{"compound": "H8O8PtSr2 (100)", "space_group": "P21/c", "method": "HSE06, as a correction to r²SCAN", "E_vac − EC (HSE06) [eV]": 1.48, "HSE06 ionisation potential (IP) for the lowest-energy facet [eV]": 6.16}
{"compound": "zircon-type GeO4Th (100)", "method": "HSE06, as a correction to r²SCAN", "E_vac − EC (HSE06) [eV]": 2.50, "ionisation energy calculated with HSE06 [eV]": 8.34}
{"compound": "AuO8TmW2 (010)", "space_group": "P2/c", "method": "HSE06, as a correction to r²SCAN", "remark": "4f levels left out", "E_vac − EC (HSE06) [eV]": 4.74, "HSE06 ionisation potential (IP) for the lowest-energy facet [eV]": 7.71}
{"compound": "La2B4O9", "space_group": "P-1", "system": "(10-1) surface", "method": "HSE06, as a correction to r²SCAN", "remark": "about 1.4 eV less on a face of like energy", "E_vac − EC (HSE06) [eV]": 1.08, "ionisation energy calculated with HSE06 [eV]": 7.98}
{"compound": "BaSiO3", "space_group": "C2/c", "system": "(10-1) surface", "method": "HSE06, as a correction to r²SCAN", "E_vac − EC (HSE06) [eV]": 1.09, "ionisation energy calculated with HSE06 [eV]": 7.37}
{"compound": "TeSO4", "space_group": "Cc", "system": "(010) surface", "method": "HSE06, as a correction to r²SCAN", "E_vac − EC (HSE06) [eV]": 3.59, "ionisation energy calculated with HSE06 [eV]": 7.89}
{"compound": "ordered Zr0.75Ti0.25O2 (001)", "space_group": "I-42m", "method": "HSE06, as a correction to r²SCAN", "remark": "about 0.5 eV less on a face of like energy", "E_vac − EC (HSE06) [eV]": 3.49, "ionisation energy calculated with HSE06 [eV]": 8.70}
{"compound": "Pb2MgWO6", "space_group": "Fm-3m", "system": "(110) surface", "method": "HSE06, as a correction to r²SCAN", "remark": "about 1.1 eV less on a face of like energy; the crystal distorts in a learned potential", "E_vac − EC (HSE06) [eV]": 3.49, "HSE06 ionisation potential (IP) for the lowest-energy facet [eV]": 7.05}
{"compound": "BaSrCaWO6", "space_group": "I-4", "system": "(110) surface", "method": "HSE06, as a correction to r²SCAN", "remark": "from the mean of two faces 1.4 eV apart; about 1.3 eV more on a face of like energy", "E_vac − EC (HSE06) [eV]": 1.46, "HSE06 ionisation potential (IP) for the lowest-energy facet [eV]": 6.02}
{"compound": "BaCu2O2 (100)", "space_group": "I41/amd", "method": "HSE06, as a correction to r²SCAN", "E_vac − EC (HSE06) [eV]": 1.50, "HSE06 ionisation potential (IP) for the lowest-energy facet [eV]": 4.11}
{"compound": "pyroxene-type BiGaO3 (010)", "method": "HSE06, as a correction to r²SCAN", "E_vac − EC (HSE06) [eV]": 2.21, "ionisation energy calculated with HSE06 [eV]": 5.30}
{"compound": "Nb2O8Sr3 (01-15)", "space_group": "R-3m", "method": "HSE06, as a correction to r²SCAN", "remark": "a learned potential puts a cut that couldn't be used 0.07 J/m² lower; the crystal distorts in a learned potential", "E_vac − EC (HSE06) [eV]": 1.56, "HSE06 ionisation potential (IP) for the lowest-energy facet [eV]": 7.39}
{"compound": "F2Hg2O (11-1)", "space_group": "C2/m", "method": "HSE06, as a correction to r²SCAN", "remark": "a learned potential puts a cut that couldn't be used 0.08 J/m² lower", "E_vac − EC (HSE06) [eV]": 5.09, "HSE06 ionisation potential (IP) for the lowest-energy facet [eV]": 7.04}
{"compound": "tetragonal Mg2O4Ti (001)", "method": "HSE06, as a correction to r²SCAN", "E_vac − EC (HSE06) [eV]": 1.89, "ionisation energy calculated with HSE06 [eV]": 7.20}
{"compound": "Cd3O5Si (101)", "space_group": "P4/nmm", "method": "HSE06, as a correction to r²SCAN", "E_vac − EC (HSE06) [eV]": 4.41, "ionisation energy calculated with HSE06 [eV]": 6.93}
{"compound": "FeGd3O6 (110)", "space_group": "Cmc21", "method": "HSE06, as a correction to r²SCAN", "E_vac − EC (HSE06) [eV]": 1.57, "ionisation energy calculated with HSE06 [eV]": 5.92}
{"compound": "O3PbTi (021)", "space_group": "Pbam", "method": "HSE06, as a correction to r²SCAN", "remark": "about 0.3 eV less on a face of like energy; the crystal distorts in a learned potential", "E_vac − EC (HSE06) [eV]": 3.97, "ionisation energy calculated with HSE06 [eV]": 6.67, "experiment": "O3PbTi (P4mm): ionisation energy 6.9 eV (valence band maximum relative to vacuum)"}
{"compound": "Cu2BeSnS4", "space_group": "I-42m", "system": "(001) surface", "method": "HSE06, as a correction to r²SCAN", "E_vac − EC (HSE06) [eV]": 3.98, "HSE06 ionisation potential (IP) for the lowest-energy facet [eV]": 5.27}
{"compound": "SrZnO2", "space_group": "Pnma", "system": "(101) surface", "method": "HSE06, as a correction to r²SCAN", "E_vac − EC (HSE06) [eV]": 1.26, "HSE06 ionisation potential (IP) for the lowest-energy facet [eV]": 5.12}
{"compound": "cubic AlLaO3 (110)", "space_group": "Pm-3m", "method": "HSE06, as a correction to r²SCAN", "remark": "about 1.5 eV less on a face of like energy; the crystal distorts in a learned potential", "E_vac − EC (HSE06) [eV]": 2.54, "ionisation energy calculated with HSE06 [eV]": 7.42}
{"compound": "CuORb (110)", "space_group": "I4/mmm", "method": "HSE06, as a correction to r²SCAN", "E_vac − EC (HSE06) [eV]": 0.64, "HSE06 ionisation potential (IP) for the lowest-energy facet [eV]": 3.38}
{"compound": "O6Si2Zr (110)", "space_group": "C2/c", "method": "HSE06, as a correction to r²SCAN", "remark": "about 1.4 eV more on a face of like energy", "E_vac − EC (HSE06) [eV]": 1.42, "ionisation energy calculated with HSE06 [eV]": 8.21}
{"compound": "chromatite (CaCrO4)", "system": "(100) facet", "method": "HSE06, as a correction to r²SCAN", "E_vac − EC (HSE06) [eV]": 4.79, "ionisation energy calculated with HSE06 [eV]": 8.64}
{"compound": "Ba3O9TiWZn (10-10)", "space_group": "P63mc", "method": "HSE06, as a correction to r²SCAN", "remark": "about 1.4 eV more on a face of like energy", "E_vac − EC (HSE06) [eV]": 1.02, "ionisation energy calculated with HSE06 [eV]": 5.51}
{"compound": "Zn3W2O9", "space_group": "P21/m", "system": "(101) surface", "method": "HSE06, as a correction to r²SCAN", "E_vac − EC (HSE06) [eV]": 2.81, "ionisation energy calculated with HSE06 [eV]": 8.06}
{"compound": "Ba5Nb4O15 (0001)", "space_group": "P-3m1", "method": "HSE06, as a correction to r²SCAN", "E_vac − EC (HSE06) [eV]": 1.71, "HSE06 ionisation potential (IP) for the lowest-energy facet [eV]": 5.96}
{"compound": "3R-AgO2Sc (01-12)", "method": "HSE06, as a correction to r²SCAN", "E_vac − EC (HSE06) [eV]": 2.60, "ionisation energy calculated with HSE06 [eV]": 6.15}
{"compound": "Cu3PO4", "space_group": "P-3m1", "system": "(0001) surface", "method": "HSE06, as a correction to r²SCAN", "E_vac − EC (HSE06) [eV]": 3.91, "HSE06 ionisation potential (IP) for the lowest-energy facet [eV]": 5.88}
{"compound": "Ruddlesden-Popper Ba2O4Sn (001)", "method": "HSE06, as a correction to r²SCAN", "E_vac − EC (HSE06) [eV]": 0.37, "ionisation energy calculated with HSE06 [eV]": 4.72}
{"compound": "Ga2O5Zn2 (11-20)", "space_group": "R3m", "method": "HSE06, as a correction to r²SCAN", "E_vac − EC (HSE06) [eV]": 4.03, "ionisation energy calculated with HSE06 [eV]": 7.01}
{"compound": "ordered Hf0.75Zr0.25O2 (11-2)", "space_group": "P-1", "method": "HSE06, as a correction to r²SCAN", "E_vac − EC (HSE06) [eV]": 2.38, "ionisation energy calculated with HSE06 [eV]": 7.89}
{"compound": "CoDy3O6 (110)", "space_group": "Cmc21", "method": "HSE06, as a correction to r²SCAN", "remark": "4f levels left out", "E_vac − EC (HSE06) [eV]": 2.70, "ionisation energy calculated with HSE06 [eV]": 5.96}